First-principles data

Rh$_2$NiInC (space group P4/mmm)
functional: HSE06
remark: doubtful: the average over energy may be far from the value at the Fermi level itself, and can even change the other way
density of states within about 0.4 eV of the Fermi level: 0.301 states/eV per atom

Ga$_2$Al$_3$O$_8$ (space group C2/m), substitutional N on the O site (site 1 of 3), 1 in 16
functional: PBEsol
density of states within about 0.4 eV of the Fermi level: 0.478 states/eV per atom